## monoclinic hafnium dioxide (space group No. 14), nearest-neighbor Sc_Hf–W_Hf pair, charge -1, spin 1, about C1 symmetry, nucleus: Hf with 7 O at 2.04 to 2.24 Å, 3.41 Å from the atom with the most spin
HSE06 results
remark: hardly checked against measurements for such a metal; the isotropic part lacks core polarization
Hf-177 isotropic HFCC: 5.55 MHz
dipolar ¹⁷⁷Hf hyperfine coupling constant T (A∥ = a_iso + 2T): 0.20 MHz